Simulation summary

[r²SCAN+rVV10 shifted to the HSE06 gap] C12H11N3O (#4): Abbe value = 4.7
[r²SCAN+rVV10 with HSE06 band edges] Cu(001) on LiTaO3(11−20) (lithium niobate structure): n-type SBH = 1.21 eV
[r²SCAN+rVV10 with HSE06 band edges] Bi12GeO20(110) on an AlInP2(112) [zincblende (110)] substrate (remark: this method missed its lab check): band offset CBM(Bi12GeO20) − CBM(AlInP2) = 0.03 eV
[r²SCAN+U] Na5Ni6O12 (P1): theoretical electronic band gap = 0.64 eV
[r²SCAN+U+rVV10 shifted to the HSE06 gap] NiHCl4 (P-1): Abbe value = 10
[r²SCAN shifted to the HSE06 gap] Ag5Bi2F12 (C2/m): α_dir(589 nm) = 13 per μm
[r²SCAN] BaCaLa2Ir (P4/mmm): main component V_zz of the EFG tensor at La = -9.30 ×10²¹ V/m², EFG asymmetry parameter η at the La site = 0.43, La quadrupolar coupling magnitude = 46.3 MHz, maximum lanthanum nuclear quadrupole resonance (NQR) frequency = 9.73 MHz
[HSE] I-42d CuAlS2(101) on I-42d ZnGeP2(101), fit 2 (remark: this method missed its lab check): band offset CBM(CuAlS2) − CBM(ZnGeP2) = 0.56 eV
[r²SCAN] SrZr4(AsO4)6 (R-3), at 300 K: upper cut-off frequency enclosing 50% of the integrated spectral thermal conductivity κ(ω) for 100 nm grains = 84 1/cm, upper cut-off frequency enclosing 90% of the integrated spectral thermal conductivity κ(ω) for 100 nm grains = 277 1/cm
[r²SCAN + spin-orbit coupling] MgScTi (#129): orbital magnetic moment of titanium with spins along [110] = -0.013 μB
[HSE] black phosphorus (P), interstitial phosphorus (P(i)) (remark: further charges may be stable): (0/-) defect level below the bottom of the conduction band = 0.51 eV
[r²SCAN+rVV10] Ho(10-10)/LuNbO4(010) (remark: this method failed a lab check: work of separation): work of interfacial separation = 1.45 J/m^2
[r²SCAN] V2CuAl (P21/m): C46 = -1.5 GPa
[r²SCAN + spin-orbit coupling] AuBr6Mn (#12): orbital moment of Mn with magnetisation in the [0.01 1 −0.08] direction = 0.044 μB, orbital moment of Mn with magnetisation in the [0.14 0.06 1] direction = 0.041 μB
[r²SCAN] B2IrTa2 (#71): EFG asymmetry parameter η at the Ta site = 0.24, main component V_zz of the EFG tensor at Ir = 8.29 ×10²¹ V/m², EFG asymmetry parameter η at the Ir site = 0.56
[r²SCAN] AuInS2 (R-3m), 197Au Mössbauer spectrum: Au quadrupole splitting = -5.29 mm/s, main component V_zz of the EFG tensor at Au = -49.9 ×10²¹ V/m², EFG asymmetry parameter η at the Au site = 0.00